First-principles data

DFT (LDA) predicts that PbSnCl4 in R-3m has a CBM effective mass of 0.52 m0.
HSE06@PBE predicts that trigonal Cd2MgS2Se in P3m1 (P = 2 GPa) has a calculated direct band gap of 1.910 eV.